DFT results

LAK with a full core hole on r²SCAN geometries run on amorphous Ga-Zn oxide (Ga:Zn = 1:5), O atom (neighbours Ga at 1.80 Å (which has 3 O), Zn at 2.06 Å (4 O), Zn at 2.11 Å (4 O), Zn at 2.16 Å (4 O); 2.41 Å from the defect) at an O vacancy (charge +2; the missing O was bonded to 2 Ga and 1 Zn; nearest metals Ga at 1.9 Å, Zn at 2.2 Å, Zn at 3.3 Å, Zn at 3.5 Å and Zn at 3.5 Å) (remark: such values missed their lab check; a learned potential made the glass; includes a lasting rearrangement of the glass) finished: chemical shift of the O K absorption edge onset vs. the same atom with the defect absent = -1.30 eV, O K-edge NEXAFS centroid shift referenced to the same atom without the defect = -0.05 eV
LAK with a full core hole on r²SCAN geometries run on amorphous Ga-Zn-O with Ga:Zn = 2:1, O atom (neighbours Ga at 1.81 Å (which has 4 O), Ga at 1.84 Å (5 O), Zn at 2.06 Å (4 O); 3.53 Å from the defect) at an O vacancy (charge 0; the missing O was bonded to 2 Ga and 1 Zn; nearest metals Ga at 1.4 Å, Ga at 1.6 Å, Zn at 2.4 Å, Ga at 3.1 Å and Ga at 3.3 Å) (remark: such values missed their lab check; a learned potential made the glass) finished: chemical shift of the O K absorption edge onset vs. the same atom with the defect absent = -0.41 eV, O K-edge NEXAFS centroid shift referenced to the same atom without the defect = 0.37 eV